Computed values

a shorted capacitor of polar (Pca21) ZrO2 (001) between Ti-ended TiN(111) electrodes, 8 cation planes thick, rock-salt TiN strained to fit the film, abrupt single-domain model, polarization counted from cubic fluorite, with 1/2 O added for each outermost cation at its top interface, polarized toward the top interface by r2SCAN+rVV10 (remark: not checked against measurements) → zero-field out-of-plane polarisation of the structure at the film centre, referenced to the cubic fluorite phase 48.2 μC cm⁻², displacement field D in the middle of the film 46.7 μC cm⁻², mid-film strain along the film normal, referenced to bulk with identical in-plane lattice constants 0.2 %, avg. out-of-plane polar cation–anion offset (bulk) 0.29 angstrom
Ir(110)/m-HfO<sub>2</sub>(001) (P21/c)/Ir(110) capacitor under short-circuit boundary conditions, 8 cation planes thick, clamped to the polar phase's lattice, twofold axis a along the polar phase's long axis, fcc Ir strained to fit the film, abrupt single-domain model by r2SCAN+rVV10 (remark: not checked against measurements) → zero-field out-of-plane polarisation of the structure at the film centre, referenced to the cubic fluorite phase 0.0 μC cm⁻², displacement field D in the middle of the film 0.0 μC cm⁻², mid-film strain along the film normal, referenced to bulk with identical in-plane lattice constants 0.2 %
(001)-oriented ferroelectric KNbO<sub>3</sub> film (P4mm) sandwiched between short-circuited rhodium-terminated RhAl(001) electrodes, 16 cation planes thick, ending in NbO2 below and KO above, CsCl-type RhAl strained to fit the film, abrupt single-domain model, polarized toward the top interface by r2SCAN+rVV10 (remark: not checked against measurements; the electrode is strained by up to 5.6%; carriers spilled into the film in r2SCAN+rVV10, so barriers and fields reflect a pinned band edge, not the interface) → OOP polarization at E = 0 for the atomic configuration at the center of the film 35.9 μC cm⁻²
short-circuited Ru(0001)/Hf<sub>0.5</sub>Zr<sub>0.5</sub>O<sub>2</sub>(111)/Ru(0001) capacitor with a polar Pca2_1 film, 6 cation planes thick, ordered alloy, hcp Ru strained to fit the film, abrupt single-domain model, polarization counted from cubic fluorite, with V in place of all the outermost cations and 1/2 O added for each outermost cation at its top interface, polarized toward the top interface by r2SCAN+rVV10 (remark: not checked against measurements; the film became distorted at an interface) → zero-field out-of-plane polarisation of the structure at the film centre, referenced to the cubic fluorite phase 41.6 μC cm⁻², mid-film strain along the film normal, referenced to bulk with identical in-plane lattice constants -0.2 %, avg. out-of-plane polar cation–anion offset (bulk) 0.17 angstrom
short-circuited Mo(110)/ZrO<sub>2</sub>(001)/Mo(110) capacitor with a polar Pca2_1 film, 8 cation planes thick, bcc Mo strained to fit the film, abrupt single-domain model, polarization counted from cubic fluorite, with 1 O added for each outermost cation at its top interface, polarized toward the top interface by r2SCAN+rVV10 (remark: not checked against measurements) → zero-field out-of-plane polarisation of the structure at the film centre, referenced to the cubic fluorite phase 53.6 μC cm⁻², displacement field D in the middle of the film 53.7 μC cm⁻², mid-film strain along the film normal, referenced to bulk with identical in-plane lattice constants 0.0 %, avg. out-of-plane polar cation–anion offset (bulk) 0.29 angstrom
a shorted capacitor of tetragonal (P4mm) PbZr0.5Ti0.5O3 (001) between Ag(001) electrodes, 16 cation planes thick, ending in (Zr,Ti)O2 below and PbO above, ordered alloy, fcc Ag strained to fit the film, single domain, polarized away from the top interface by r2SCAN+rVV10 (remark: not checked against measurements; an interface reacted) → OOP polarization at E = 0 for the atomic configuration at the center of the film 75.0 μC cm⁻², displacement field D in the middle of the film 72.9 μC cm⁻², mid-film strain along the film normal, referenced to bulk with identical in-plane lattice constants -0.9 %
short-circuited Ru(0001)/HfO<sub>2</sub>(111)/Ru(0001) capacitor with a polar Pca2_1 film, 10 cation planes thick, hcp Ru strained to fit the film, abrupt single-domain model, polarization counted from cubic fluorite by r2SCAN+rVV10 (remark: not checked against measurements) → zero-field out-of-plane polarisation of the structure at the film centre, referenced to the cubic fluorite phase 33.5 μC cm⁻², displacement field D in the middle of the film 34.0 μC cm⁻², mid-film strain along the film normal, referenced to bulk with identical in-plane lattice constants 0.0 %, avg. out-of-plane polar cation–anion offset (bulk) 0.17 angstrom
short-circuited Mo(110)/Hf<sub>0.5</sub>Zr<sub>0.5</sub>O<sub>2</sub>(001)/Mo(110) capacitor with a polar Pca2_1 film, 8 cation planes thick, ordered alloy, bcc Mo strained to fit the film, abrupt single-domain model, polarization counted from cubic fluorite, with Zn in place of all the outermost cations and 1 O removed for each outermost cation at its top interface, polarized toward the top interface by r2SCAN+rVV10 (remark: not checked against measurements; the film became distorted at an interface) → zero-field out-of-plane polarisation of the structure at the film centre, referenced to the cubic fluorite phase 56.0 μC cm⁻², displacement field D in the middle of the film 56.2 μC cm⁻², mid-film strain along the film normal, referenced to bulk with identical in-plane lattice constants -0.1 %, avg. out-of-plane polar cation–anion offset (bulk) 0.29 angstrom